Computed values

A (11-20)-oriented surface of beta-SrCN2 (space group R-3m, rhombohedral) (d_slab = 7.9 Å) was studied in r²SCAN+rVV10, where its surface formation energy equals 0.73 J/m².
Within r2SCAN, a (010)-oriented surface of In3Ga2As4Sb (space group Cm, monoclinic) (d_slab = 6.4 Å) is found to have a surface formation energy of 0.60 J/m².
A (11-20)-oriented surface of Ba4SSe3 (space group R-3m, rhombohedral) (d_slab = 9.2 Å) was studied in LDA (remark: doubtful: it includes the strain energy of another functional's geometry), where its surface formation energy equals 0.76 J/m².
Within rev-vdW-DF2, a (101)-oriented surface of AgCu2 (space group I4/mmm, tetragonal) (d_slab = 10.6 Å) (remark: doubtful: it includes the strain energy of another functional's geometry) is found to have a surface formation energy of 1.46 J/m².
Within r2SCAN, a (100)-oriented surface of Cd6SSe4Te (space group C2, monoclinic) (d_slab = 19.4 Å) is found to have a surface formation energy of 0.36 J/m².
Within PBEsol, a (101)-oriented surface of Ti5GaSb2 (space group I4/mcm, tetragonal) (d_slab = 6.9 Å) is found to have a surface formation energy of 1.81 J/m².
Within PBEsol, the (100) surface of Zn2AlNO2 (space group Cmc21) (14.2 Å film) is found to have a surface formation energy of 0.88 J/m².
A (10-10)-oriented surface of Nb2Cu3Al (space group P63/mmc, hexagonal) (d_slab = 8.5 Å) was studied in HSE06 (remark: doubtful: it includes the strain energy of another functional's geometry), where its surface formation energy equals 1.97 J/m².
The (110) surface of CsO (space group Cmce) (15.9 Å film) was studied in MS1 (remark: doubtful: it includes the strain energy of another functional's geometry), where its surface formation energy equals 0.19 J/m².
Within HSE06, the (11-20) surface of Zn4S3Te (space group R3m) (9.8 Å film) is found to have a surface formation energy of 0.28 J/m².
Within PBEsol, the (010) surface of Be2ZnTe3 (space group Cc) (6.1 Å film) is found to have a surface formation energy of 0.45 J/m².
Within PBEsol, the (010) surface of La3Mn2N5 (space group Immm) (3.7 Å film) (remark: not the ground state) is found to have a surface formation energy of 1.27 J/m².